{"formula": "monoclinic ordered Ge0.4Si0.6", "sg": "Cm, No. 8", "case": "neutral vacant Ge site (site 4 of 4), supercell size: 30 atoms, chemical potential limit: Ge-rich", "xc": "AM05", "remark": "doubtful: it includes the strain energy of another functional's geometry", "formation enthalpy [eV]": 2.8}